Computed values

the gas-phase dissociative ionization e⁻ + YMe → Y⁺ + CH3 + 2 e⁻ by ωB97M-V//ωB97X-D3(BJ) (remark: not checked against measurements; a ground state's spin is unsure; spin-contaminated) → thermochemical threshold energy at 0 K 9.00 eV
H atom loss from the rearranged gas-phase SnH$_3$F⁺ ion to give SnH$_2$F⁺ by ωB97M-V//ωB97X-D3(BJ) (remark: not checked against measurements) → dissociation energy at 0 K 2.13 eV
amorphous In-Ga-Zn oxide (In:Ga:Zn = 4:2:3), O atom (bonded to 3 In; 2.57 Å from the defect) at interstitial H (charge -1; as a hydroxyl; nearest metals In at 2.3 Å, In at 2.5 Å, Zn at 2.5 Å, In at 2.6 Å and In at 2.8 Å) by r2SCAN (remark: such values missed their lab check; a learned potential made the glass; metals trap two of the electrons, and in HSE06 such forms are almost never as stable as charge +1) → quadrupole coupling C_Q of ¹⁷O 3.97 MHz, field-gradient asymmetry η 0.12
α-cristobalite SiO2(101) with 4.9 Si-CH3 per nm², etch step (*O)3Si(CH3) + H2O(g) → (*O)2Si(CH3)(OH) + *OH (H2O breaking the Si-O back bond), 1.63 nm² cell by HSE06-D3(BJ)//r²SCAN+rVV10 → calculated gap of the thin slab with its surface states (before the step) 7.36 eV, highest occupied level of the slab (before the step, relative to vacuum) -8.14 eV, lowest unoccupied level of the slab (before the step, relative to vacuum) -0.78 eV, calculated gap of the thin slab with its surface states (at the transition state) 6.58 eV, calculated gap of the thin slab with its surface states (with the products adsorbed) 6.97 eV